First-principles data

Q: What does transition-state theory on HSE06-D3(BJ)//r2SCAN+rVV10 give for the reaction [C2H3O2]* + Ru(dmbd)(CO)3 → [C2H3O2]Ru(dmbd)(CO)2* + CO (Ru(dmbd)(CO)3 = tricarbonyl(2,3-dimethylbutadiene)ruthenium) at a full inhibitor layer of acetic acid (bound by AcOH + NH2* → C2H3O2* + NH3; 4.3 per nm²), less one molecule per cell, on a-Si3N4 with 4.3 NH2/nm² and 4.3 NH/nm² (1.16 nm² cell, gas at 10 Pa) (remark: not checked against measurements; an unconfirmed saddle; its edge-sharing tetrahedra may be unusually reactive; one patch of a glass that a learned potential made; the slab has a lower form; with estimated vibrations)?
A: The log10 of the surface reaction rate constant relative to the adsorbed state, k in s⁻¹, T = 250 °C is -7.2.

Q: What does transition-state theory on optB88-vdW//r2SCAN+rVV10 give for the reaction PH3 → PH2* + H* (with the H going to the surface's O, opening one of the surface's Si-O bonds) on model SiOCH: methylated a-SiO2, 2.8 Si-CH3 nm⁻², 1.4 OH nm⁻² (1.45 nm² cell, gas at 10 Pa) (remark: r2SCAN+rVV10 missed its lab check on sticking probabilities; a lower path may exist; one patch of a glass that a learned potential made; the slab may have a lower form; with estimated vibrations)?
A: The log10 of the surface reaction rate constant relative to the adsorbed state, k in s⁻¹, T = 250 °C is -16.2.